Formula & Functional & Remark & Thermal conductivity at 300 K from Allen-Feldman theory [W/m-K] & Thermal diffusivity κ/(ρc) at 300 K [mm²/s] \\
\hline
amorphous Ge32Te50Se13S5 & r2SCAN+rVV10 & a learned potential made the glass; this method failed its lab check; its conductivities tend to be low & 0.129 & 0.106 \\